{"compound": "Hf on Si's site near the interface of pseudomorphic Si0.75Ge0.25 on Si(001)", "system": "2.1 Å from interface 1 on the Si0.75Ge0.25 side, site with 4 Si neighbors", "method": "r²SCAN", "remark": "one site in one model; one charge is only metastable; includes a wider rearrangement of the stack", "defect transition level (+2/0) above EV of Si0.75Ge0.25 [eV]": -0.41}
{"compound": "interstitial H near the interface of HfO2/SiO2 on Si0.75Ge0.25(001) strained to Si", "system": "1.3 Å into the amorphous SiO2 from interface 1, the upper (001) face of Si0.75Ge0.25 against SiO2, bonded to 1 Si at charge +1, bonded to 1 Si at charge -1", "method": "HSE", "remark": "one site in one model; one charge is only metastable; its rebonding leaves an atom further out short of a bond; this method missed its lab check", "defect transition level (0/-1) above EV of Si0.75Ge0.25 [eV]": -0.17, "conduction band minimum of Si0.75Ge0.25 minus the (0/-1) charge transition level [eV]": 1.09, "thermodynamic charge-state transition energy (0/-1) measured from the valence band top of amorphous SiO2 [eV]": 3.95, "depth of the (0/-1) defect level below the conduction band edge of amorphous SiO2 [eV]": 3.52, "thermodynamic charge-state transition energy (0/-1) measured from the valence band top of amorphous HfO2 [eV]": 3.28, "depth of the (0/-1) defect level below the conduction band edge of amorphous HfO2 [eV]": 2.27}
{"compound": "SiO2 on strained Si0.75Ge0.25(001), lattice-matched in-plane to Si", "system": "Si dangling bond (backed by two Si and one Ge, a centre of the Pb family) with added O near the interface, in the Si0.75Ge0.25, 0.9 Å away from interface 1", "method": "HISS", "remark": "one site in one model; one charge is only metastable; a lower structure may be missing; the passivant also bonds to other atoms; includes a wider rearrangement of the stack; its rebonding leaves an atom further out short of a bond; the same calculation in HSE06 missed its lab check", "defect transition level (0/-1) above EV of Si0.75Ge0.25 [eV]": 1.24}